Simulation summary

compound & space group & functional & result \\
\hline
rhombohedral BaNiRh$_{2}$ & #166 & r2SCAN+SOC & magnetocrystalline anisotropy coefficient -0.69 MJ/m³; magnetic anisotropy ΔE -0.13 meV per magnetic atom \\
orthorhombic NbVGa & #74 & r2SCAN+SOC & magnetocrystalline anisotropy coefficient 0.019 MJ/m³; magnetic anisotropy ΔE 0.0055 meV per magnetic atom \\
Fe2Ni9Sn & P4/mmm & r2SCAN+SOC & magnetocrystalline anisotropy coefficient -0.29 MJ/m³; magnetic anisotropy ΔE -0.025 meV per magnetic atom \\
monoclinic KFeAuI$_{5}$ & #15 & r2SCAN+SOC & magnetocrystalline anisotropy coefficient 0.19 MJ/m³; magnetic anisotropy ΔE 0.38 meV per magnetic atom \\
tetragonal HfTi$_{4}$In$_{5}$ & #123 & r2SCAN+SOC & magnetocrystalline anisotropy coefficient 0.15 MJ/m³; magnetic anisotropy ΔE 0.046 meV per magnetic atom \\
orthorhombic V$_{2}$MnAl & #71 & r2SCAN+SOC & magnetocrystalline anisotropy coefficient 0.34 MJ/m³; magnetic anisotropy ΔE 0.038 meV per magnetic atom \\
monoclinic Fe$_{2}$Ni$_{2}$Pd$_{3}$ & #12 & r2SCAN+SOC & magnetocrystalline anisotropy coefficient 0.36 MJ/m³; magnetic anisotropy ΔE 0.052 meV per magnetic atom; μ₀H_a 0.80 T; magnetic hardness parameter √(K/(μ₀M_s²)) 0.59; theoretical (BH)_max 258 kJ/m³ \\
monoclinic Ra$_{3}$IrO$_{6}$ & #12 & r2SCAN+SOC & magnetocrystalline anisotropy coefficient 0.0058 MJ/m³; magnetic anisotropy ΔE 0.0065 meV per magnetic atom \\
tetragonal NiPd$_{4}$Zn & #123 & r2SCAN+SOC & magnetocrystalline anisotropy coefficient -0.56 MJ/m³; magnetic anisotropy ΔE -0.29 meV per magnetic atom \\
Fe2Co3Al & Cmmm & r2SCAN+SOC & magnetocrystalline anisotropy coefficient 0.12 MJ/m³; magnetic anisotropy ΔE 0.011 meV per magnetic atom; μ₀H_a 0.18 T; magnetic hardness parameter √(K/(μ₀M_s²)) 0.23; theoretical (BH)_max 223 kJ/m³ \\
trigonal RbMnNpO$_{6}$ & #149 & r2SCAN+SOC & magnetocrystalline anisotropy coefficient -0.14 MJ/m³; magnetic anisotropy ΔE -0.13 meV per magnetic atom \\
tetragonal Fe$_{2}$NiPt & #119 & r2SCAN+SOC & magnetocrystalline anisotropy coefficient 1.34 MJ/m³; magnetic anisotropy ΔE 0.14 meV per magnetic atom; μ₀H_a 2.0 T; magnetic hardness parameter √(K/(μ₀M_s²)) 0.77; theoretical (BH)_max 565 kJ/m³ \\
tetragonal V$_{3}$CrMn$_{2}$ & #123 & r2SCAN+SOC & magnetocrystalline anisotropy coefficient 0.064 MJ/m³; magnetic anisotropy ΔE 0.0051 meV per magnetic atom \\
orthorhombic TaFe$_{4}$B$_{2}$ & #65 & r2SCAN+SOC & magnetocrystalline anisotropy coefficient 0.47 MJ/m³; magnetic anisotropy ΔE 0.054 meV per magnetic atom; μ₀H_a 0.79 T; magnetic hardness parameter √(K/(μ₀M_s²)) 0.52; theoretical (BH)_max 437 kJ/m³ \\
orthorhombic SrFeF$_{5}$ & #71 & r2SCAN+SOC & magnetocrystalline anisotropy coefficient 0.056 MJ/m³; magnetic anisotropy ΔE 0.040 meV per magnetic atom \\
Co3Ni4Pt2 & C2/m & r2SCAN+SOC & magnetocrystalline anisotropy coefficient 0.85 MJ/m³; magnetic anisotropy ΔE 0.081 meV per magnetic atom; μ₀H_a 2.0 T; magnetic hardness parameter √(K/(μ₀M_s²)) 0.99; theoretical (BH)_max 220 kJ/m³ \\